DFT results

With DFT (r2SCAN), we obtain for a near-interface H interstitial at HfO₂ on GaN(0001) (GaN(0001) Ga-face/amorphous HfO₂, interface 1, 1.0 Å into the HfO₂, bonds to 1 O (q = +1), to 2 Hf (q = -1), E_F at E_V of GaN, chemical potential from H₂ molecules) (remark: one site in one model; not checked against measurements) a formation energy, charge state +1 of -1.59 eV. With hybrid DFT (HSE06), we obtain for a V_O–2F complex near the o-HfO₂(100)/a-SiO₂ interface (offset 0.7 Å from interface no. 1 toward the interior of the orthorhombic HfO₂) (remark: one site in one model; a lower state of another sort isn't counted; includes a wider rearrangement of the stack; not checked against measurements) a binding energy (positive if bound) relative to 2 separate atoms of interstitial F 4.6 Å into the orthorhombic HfO2 (Fermi level at the VBM of orthorhombic HfO2) of 7.44 eV and a binding energy (positive if bound) relative to 2 separate atoms of interstitial F 4.6 Å into the orthorhombic HfO2 (Fermi level at mid-gap of orthorhombic HfO2) of 3.98 eV. Calculations on amorphous Ru₈₀P₂₀ with one added Zr atom (starting positions at the largest voids, after relaxation, mean over sites) with DFT (r2SCAN) (remark: a learned potential made the glass) yield a net Bader charge on Zr in the relaxed resting position of 1.68 e, a Bader volume of Zr at its equilibrium site of 12.1 Å^3, a magnetic moment of Zr at rest of 0 Bohr magnetons and an equilibrium distance between Zr and the closest atom of 2.63 Å. With hybrid DFT (HSE06), we obtain for the (Al_Hf–Ga_Hf) defect complex in hafnium zirconium oxide HfZrO₄ (space group No. 7) (polar orthorhombic phase, Hf and Zr in alternate (001) planes, charge -1, spin 1/2, about C1 symmetry, nucleus: Ga with 4 O at 1.90 to 1.96 Å, part of the defect, 2.76 Å from the atom with the most spin) (remark: this charge is never the stable one; the isotropic part lacks core polarization) a ⁶⁹Ga principal hyperfine coupling constant (smallest in magnitude) of -13.6 MHz, a ⁶⁹Ga A-tensor eigenvalue of intermediate magnitude of -14.9 MHz and a ⁶⁹Ga principal hyperfine coupling constant (largest in magnitude) of -15.1 MHz. With RPBE at r2SCAN's lattice, we obtain for the (N_O–V_Zn) defect complex in wurtzite ZnO (charge +1, C1 symmetry, local vibrational mode: the 3rd highest of 3, in a phonon gap) (remark: its lab check passed, but had no case like this; the defect's name may not fit its relaxed structure) a vibrational frequency in the harmonic approximation of 343 1/cm. With rev-vdW-DF2, we obtain for an ordered monolayer of the aminosilane C10H12F5NSi (O-H* + R-SiMe2(NMe2) → O-SiMe2R* + HNMe2, R = pentafluorophenyl) on hydroxylated α-Al₂O₃(0001) slab with 15.3 bridging OH per nm² of surface (remark: not checked against measurements; a small difference, which magnifies errors) a ΔE per added molecule (2.04 → 2.56 molecules/nm², ΔE < 0 favorable) of 1.0 eV. Calculations on the O atom (of those within 4 Å) whose 1s level changes most at an O vacancy holding one H (charge -1; with two electrons trapped on metals) in Ga-Zn-O in the amorphous phase (Ga:Zn at. ratio 2:1) with HSE06 ΔSCF on r2SCAN geometries (remark: not checked against measurements; a learned potential made the glass; without the cell's charged background, about 0.2 eV higher per unit of positive charge; some sites may ionize in a larger cell; some sites include a lasting rearrangement of the glass) yield an average O 1s binding energy of the 4 sites bonded to 1 Ga and 2 Zn minus the average for O in the defect-free film of -0.91 eV. With r2SCAN+rVV10//rev-vdW-DF2, we obtain for the balanced reaction MoF₆(g) + 21/2 SiH₂Cl₂(g) → MoSi₂(s) + 3/2 SiF₄(g) + 7 SiHCl₃(g) + 7 H₂(g) (remark: this method missed its lab check, putting depositions too far uphill) a ΔE_elec of reaction of -8.89 eV, a Gibbs free energy change at 200 °C for gaseous reactants and products each at 1 bar of -10.58 eV, a Gibbs free energy change at 300 °C for gaseous reactants and products each at 1 bar of -10.88 eV and a Gibbs free energy change at 400 °C for gaseous reactants and products each at 1 bar of -11.19 eV.